Computed values

- calcium acetylide in I4/mmm, ε_biax = -3.6% in the (110) plane: GLLB-SC (remark: doubtful) electron effective mass m* 0.44 m_0
- cesium hexafluoroosmate(V) in R3̄m, uniaxially strained by -0.5% along [11̄00]: PBEsol (remark: doubtful) electron effective mass m* 4.87 m_0
- PbCs₂Cl₂At₂ in I4/mmm: HSE06 electron effective mass m* 0.33 m_0
- C12H10Cl2ZnN2O4 in P-1, +3% uniaxial strain along [100], other dimensions held: rVV10 electron effective mass m* 2.93 m_0
- TlLi₂AsS₄ in I4̄2m, ε_biax = +0.5% in the (100) plane: r2SCAN electron effective mass m* 0.95 m_0
- C₆H₁₈AlCl₃N₂ in Pnma, uniaxial [100] strain of +2%, laterally clamped: r2SCAN+D4 electron effective mass m* 1.12 m_0
- Ti₂LaKO₆ in C2/m: PBEsol (remark: doubtful) electron effective mass m* 1.74 m_0
- Ga₄TeSe₃ in R3m: GLLB-SC electron effective mass m* 0.16 m_0
- Al₄CdSb₄S in R3m: r2SCAN electron effective mass m* 0.17 m_0
- alpha-Bi₂SeO₅, [001]–[100] shear strain: +5.4%: rVV10 electron effective mass m* 0.65 m_0
- Be₃Pb₃S₂Se₄ in Cm: r2SCAN electron effective mass m* 1.13 m_0
- InBN2 in P3m1, on the lattice of GaBN2: HSE06 electron effective mass m* 0.37 m_0
- C22H10Cl4N2 in P-1, at 1.5 GPa: rVV10 electron effective mass m* 1.53 m_0
- B₅AlN₄P₂ in R3, ε_biax = -0.5% in the (0001) plane: AM05 electron effective mass m* 0.71 m_0
- Pb3Hg2Zn3S8 in P3m1: PBEsol electron effective mass m* 0.57 m_0
- Co₄Nb₄SiGe₃ in P4̄3m: r2SCAN electron effective mass m* 0.25 m_0
- RbZn2Cl5 in C2: HSE06 electron effective mass m* 0.45 m_0
- NaCsBr₂ in P4/nmm, ε_biax = -1.5% in the (001) plane: HSE06 electron effective mass m* 0.37 m_0
- SnCs₂Cl₅Br in I4mm: PBEsol electron effective mass m* 0.50 m_0
- GaCrAg₂O₄ in C2/m: vdW-DF2 electron effective mass m* 0.62 m_0
- A-type gadolinium(III) oxide, ε_biax = -1.6% in the (112̄0) plane: PBEsol (remark: doubtful) electron effective mass m* 3.21 m_0
- RbLi2BrCl2 in Immm, -0.8% uniaxial strain along [010]: HSE06 electron effective mass m* 0.40 m_0
- CdLi₄P₂ in R3̄m: r2SCAN electron effective mass m* 0.50 m_0
- C₁₄H₁₄Cl₂N₂OZn in P1̄: LDA+U (remark: doubtful) electron effective mass m* 5.05 m_0